First-principles data

## In2O3 in the amorphous phase, In atom (bonded to 5 O at 2.07 to 2.32 Å) (the lower in coupling of 2 such), defect-free, quenched sample 2
HSE06 on r2SCAN geometries results
remark: such values missed their lab check, which had only other elements; a learned potential made the glass
¹¹⁵In nuclear quadrupole coupling constant (C_Q): -234 MHz

## amorphous InGaZnO4 generated with a cooling rate of 270 K/ps, In atom (with a share of the trapped electrons; neighbours O at 2.07, 2.17 and 2.43 Å; nearest metal Zn at 2.87 Å; 2.94 Å from the defect) at an O vacancy holding one H (charge -1; as H on metal; the missing O was bonded to 1 In, 1 Ga and 2 Zn; nearest metals Ga at 1.9 Å, Zn at 2.4 Å, Zn at 2.5 Å, In at 2.9 Å and Ga at 3.4 Å)
HSE06 on r2SCAN geometries results
remark: such values missed their lab check, which had only other elements; a learned potential made the glass; it may ionize in a larger cell; metals trap two of the electrons, and in HSE06 such forms are almost never as stable as charge +1
¹¹⁵In nuclear quadrupole coupling constant (C_Q): -462 MHz
η (EFG): 0.81

## amorphous In-Ga-Zn oxide (In:Ga:Zn = 5:1:3), In atom (bonded to 6 O at 2.07 to 2.30 Å), defect-free, quenched sample 2
r2SCAN with semicore states results
remark: such values missed their lab check, which had only other elements; a learned potential made the glass
¹¹⁵In nuclear quadrupole coupling constant (C_Q): -220 MHz

## amorphous multicomponent oxide with In, Ga and Zn cations in a mole ratio of 2:2:1, In atom (with a share of the trapped electrons; neighbours O at 2.11, 2.19, 2.22 and 2.24 Å; nearest metal In at 2.86 Å; 2.38 Å from the defect) at interstitial H (charge -1; as a hydroxyl; nearest metals Ga at 2.3 Å, In at 2.4 Å, In at 2.4 Å, Zn at 2.5 Å and Ga at 2.5 Å)
HSE06 on r2SCAN geometries results
remark: such values missed their lab check, which had only other elements; a learned potential made the glass; it may ionize in a larger cell; metals trap two of the electrons, and in HSE06 such forms are almost never as stable as charge +1
¹¹⁵In nuclear quadrupole coupling constant (C_Q): 264 MHz
η (EFG): 0.24

## amorphous In-Ga oxide (In:Ga = 1:5), In atom (bonded to 6 O; 3.26 Å from the defect) at interstitial H (charge -1; as H on metal; nearest metals Ga at 1.7 Å, Ga at 1.8 Å, Ga at 2.3 Å, Ga at 2.8 Å and In at 3.3 Å)
HSE06 on r2SCAN geometries results
remark: such values missed their lab check, which had only other elements; a learned potential made the glass; usually not the lowest form at this charge
¹¹⁵In nuclear quadrupole coupling constant (C_Q): -255 MHz

## amorphous multicomponent oxide with In, Ga and Zn cations in a mole ratio of 3:1:1, In atom (bonded to 6 O; 3.70 Å from the defect) at interstitial H (charge -1; as H on metal; nearest metals In at 1.9 Å, In at 2.1 Å, In at 2.9 Å, In at 3.2 Å and In at 3.7 Å)
HSE06 on r2SCAN geometries results
remark: such values missed their lab check, which had only other elements; a learned potential made the glass; usually not the lowest form at this charge; includes a lasting rearrangement of the glass; the sign means little, as η is near 1
¹¹⁵In nuclear quadrupole coupling constant (C_Q): -143 MHz

## amorphous multicomponent oxide with In, Ga and Zn cations in a mole ratio of 4:1:1, In atom (bonded to 6 O; 2.95 Å from the defect) at interstitial H (charge +1; as a hydroxyl; nearest metals Ga at 2.4 Å, In at 2.6 Å, In at 2.6 Å, In at 2.9 Å and Ga at 3.2 Å)
LAK on r2SCAN geometries results
remark: such values missed their lab check, which had only other elements; a learned potential made the glass; the sign means little, as η is near 1
¹¹⁵In nuclear quadrupole coupling constant (C_Q): -122 MHz

## amorphous In-Zn mixed oxide with a molar In-to-Zn ratio of 1:1, In atom (bonded to 5 O; 3.14 Å from the defect) at an O vacancy holding one H (charge +1; as H on metal; the missing O was bonded to 2 In and 1 Zn; nearest metals In at 2.0 Å, Zn at 2.1 Å, In at 2.2 Å, In at 3.1 Å and Zn at 3.7 Å)
LAK on r2SCAN geometries results
remark: such values missed their lab check, which had only other elements; a learned potential made the glass
¹¹⁵In nuclear quadrupole coupling constant (C_Q): -234 MHz

## amorphous In-Ga-Zn oxide (In:Ga:Zn = 3:1:2), In atom (neighbours O at 2.10, 2.20, 2.23, 2.24 and 2.25 Å; H at 1.96 Å; nearest metal Zn at 3.08 Å; 1.96 Å from the defect) at an O vacancy holding one H (charge -1; as H on metal; the missing O was bonded to 3 In; nearest metals In at 1.5 Å, In at 2.2 Å, Ga at 2.5 Å, In at 2.7 Å and In at 3.5 Å)
LAK on r2SCAN geometries results
remark: such values missed their lab check, which had only other elements; a learned potential made the glass; it may ionize in a larger cell; metals trap two of the electrons, and in HSE06 such forms are almost never as stable as charge +1; includes a lasting rearrangement of the glass
¹¹⁵In nuclear quadrupole coupling constant (C_Q): -154 MHz
η (EFG): 0.41

## amorphous In-Ga-Zn oxide (In:Ga:Zn = 4:2:3), In atom (bonded to 5 O and 1 H; to 5 O without the defect; 2.16 Å from the defect) at an O vacancy holding one H (charge +1; as H on metal; the missing O was bonded to 1 In, 1 Ga and 1 Zn; nearest metals Ga at 2.0 Å, Zn at 2.0 Å, In at 2.2 Å, In at 3.2 Å and In at 3.3 Å)
DFT-r2SCAN results
remark: such values missed their lab check, which had only other elements; a learned potential made the glass; includes a lasting rearrangement of the glass
¹¹⁵In nuclear quadrupole coupling constant (C_Q): -213 MHz
η (EFG): 0.47

## amorphous multicomponent oxide with In, Ga and Zn cations in a mole ratio of 1:3:6, In atom (bonded to 6 O; 3.49 Å from the defect) at interstitial H (charge +1; as a hydroxyl; nearest metals Ga at 2.4 Å, Zn at 2.4 Å, Ga at 2.6 Å, In at 2.9 Å and Ga at 3.1 Å)
LAK on r2SCAN geometries results
remark: such values missed their lab check, which had only other elements; a learned potential made the glass
¹¹⁵In nuclear quadrupole coupling constant (C_Q): 242 MHz

## amorphous multicomponent oxide with In, Ga and Zn cations in a mole ratio of 2:1:2, In atom (bonded to 5 O; to 6 O without the defect; 2.56 Å from the defect) at an O vacancy (charge 0; the missing O was bonded to 2 In, 1 Ga and 1 Zn; nearest metals Zn at 1.5 Å, In at 1.9 Å, Ga at 2.5 Å, In at 2.6 Å and Zn at 3.1 Å)
DFT-r2SCAN results
remark: such values missed their lab check, which had only other elements; a learned potential made the glass
¹¹⁵In nuclear quadrupole coupling constant (C_Q): 165 MHz
η (EFG): 0.53